tetragonal TiNb (#129); r²SCAN; ρλ along the worst axis 8.82 ×10⁻¹⁶ Ω m²
orthorhombic YRh3Si2 (#74); r²SCAN; ρλ along the worst axis 62.2 ×10⁻¹⁶ Ω m²
hexagonal ZrCu2 (#191); r²SCAN; ρλ along the worst axis 15.1 ×10⁻¹⁶ Ω m²
monoclinic Nb2MoS6 (#12); r²SCAN+rVV10; ρλ along the worst axis 134 ×10⁻¹⁶ Ω m²
rhombohedral AgBi2TeS3 (#166); r²SCAN+rVV10; ρλ along the worst axis 70.4 ×10⁻¹⁶ Ω m²
Ca2LaAu2 (Pmmn); r²SCAN; ρλ along the worst axis 41.7 ×10⁻¹⁶ Ω m²
orthorhombic HfNiSi2 (#71); r²SCAN; ρλ along the worst axis 25.4 ×10⁻¹⁶ Ω m²
rhombohedral GaTi3VSe8 (#160); r²SCAN; ρλ along the worst axis 202 ×10⁻¹⁶ Ω m²; spin polarisation of the current -100 %
orthorhombic Cu5Al2 (#66); r²SCAN; ρλ along the worst axis 9.88 ×10⁻¹⁶ Ω m²
Sc5As4S (I4/m); r²SCAN; ρλ along the worst axis 28.3 ×10⁻¹⁶ Ω m²
orthorhombic Ca6ZnGa5 (#65); r²SCAN; ρλ along the worst axis 16.9 ×10⁻¹⁶ Ω m²
tetragonal Mg5Ge3 (#140); r²SCAN; ρλ along the worst axis 40.0 ×10⁻¹⁶ Ω m²